Calculated properties

indium monoiodide (InI), two-dimensional (2D) nanosheet | DFT (PBE) | electron affinity χ: 2.75 eV
CaMgGe (F-43m), (110) surface, 19.2 Å film | WC | electron affinity χ: 2.46 eV
barium hydride chloride (BaHCl) (P4/nmm), (100) facet, slab thickness = 11.1 Å | hybrid DFT (HSE06) | electron affinity χ: 1.05 eV
NaInTe2 (I4/mcm), (101) surface, 8.1 Å film | DFT (PBEsol) | electron affinity χ: 3.88 eV
chalcopyrite MgSnAs2, (110) facet, slab thickness = 8.7 Å | HSE06@PBE | electron affinity χ: 4.09 eV
PbSnSSe (R3m), (11-20) facet, slab thickness = 8.5 Å | DFT (PBEsol) | electron affinity χ: 3.56 eV
GaAl2PAs2 (P3m1), (11-20) surface, 4.0 Å film | SCAN | electron affinity χ: 3.71 eV
Pb5S3SeTe (R3m), (11-20) facet, slab thickness = 4.3 Å | HSEsol | electron affinity χ: 3.06 eV
GaAl2N3 (P-3m1), (11-20) facet, slab thickness = 8.7 Å | HSE06@PBE | electron affinity χ: 3.81 eV
BaCuP (P6_3/mmc), (11-20) facet, slab thickness = 6.3 Å | DFT (PBE) | electron affinity χ: 2.81 eV
MgNSe3 (R-3), two-dimensional (2D) nanosheet, 1L nanosheet | PBE+D3(BJ) | electron affinity χ: 5.33 eV
rhombohedral boron nitride, two-dimensional (2D) nanosheet, 3L | r2SCAN+rVV10 (remark: doubtful) | electron affinity χ: 1.03 eV; vs measured: BN (cubic, F-43m): electron affinity = -0.3 eV